1. L12 AuCu3 (Pm-3m), constrained to the PdCu3 lattice: DFT (PBE) mean nearest-neighbour (NN) spacing 2.632 Å, ⟨dNN⟩ (Au site, 12-fold coordination) 2.632 Å
2. GeBi2Te4, free-standing 2D crystal, ε_biax = +3% in plane: DFT (PBEsol) mean nearest-neighbour (NN) spacing 3.037 Å, height difference Δz between the highest and lowest atoms 10.61 Å, minimum distance from Ge to its nearest neighbors 3.011 Å, longest center-to-vertex distance in the Ge coordination polyhedron 3.011 Å
3. LuAgV4O12 (P-1), +1% biaxial (001) strain at constant perpendicular cell length: DFT (PBEsol) mean nearest-neighbour (NN) spacing 1.764 Å, minimum distance from O to its nearest neighbors 1.618 Å, longest center-to-vertex distance in the O coordination polyhedron 2.032 Å
4. Ni2Cu3 (C2/m), +2.4% biaxial (001) strain at constant perpendicular cell length: DFT (PBE) mean nearest-neighbour (NN) spacing 2.524 Å, minimum distance from Cu to its nearest neighbors 2.522 Å, longest center-to-vertex distance in the Cu coordination polyhedron 2.592 Å
5. VNb2TaO8 (Pm), strained +6.75% in shear between [010] and [100]: DFT (PBEsol) mean nearest-neighbour (NN) spacing 1.964 Å, minimum distance from V to its nearest neighbors 1.947 Å, longest center-to-vertex distance in the V coordination polyhedron 2.048 Å
6. zinc-blende AlP (F-43m), +1.6% biaxial strain in the (001) plane, other dimensions held: DFT (PBE) mean nearest-neighbour (NN) spacing 2.412 Å, minimum distance from Al to its nearest neighbors 2.412 Å, longest center-to-vertex distance in the Al coordination polyhedron 2.412 Å
7. AuPO2 (R-3m), constrained to the AuAsO2 lattice: DFT (PBEsol) mean nearest-neighbour (NN) spacing 2.100 Å, ⟨dNN⟩ (P site, 6-fold coordination) 2.138 Å
8. InGaAs2 (P-4m2), constrained to the InGaSb2 lattice: DFT (PBE) mean nearest-neighbour (NN) spacing 2.755 Å, ⟨dNN⟩ (As site, 4-fold coordination) 2.785 Å
9. GeSi2O6 (C2), constrained to the TiSi2O6 lattice: DFT (PBEsol) mean nearest-neighbour (NN) spacing 1.642 Å, ⟨dNN⟩ (Ge site, 4-fold coordination) 1.747 Å
10. Ti2HfCN2 (P3m1), -4.5% biaxial strain in the (11-20) plane, other dimensions held: DFT (PBEsol) mean nearest-neighbour (NN) spacing 2.055 Å, minimum distance from C to its nearest neighbors 2.053 Å, longest center-to-vertex distance in the C coordination polyhedron 2.173 Å
11. rock-salt MgS (Fm-3m), +2% biaxial (001) strain at constant perpendicular cell length: DFT (PBEsol) mean nearest-neighbour (NN) spacing 2.590 Å, minimum distance from S to its nearest neighbors 2.590 Å, longest center-to-vertex distance in the S coordination polyhedron 2.642 Å
12. InAlN2 (R3m), on the lattice of InGaN2: DFT (PBE) mean nearest-neighbour (NN) spacing 2.013 Å, ⟨dNN⟩ (Al site, 4-fold coordination) 2.010 Å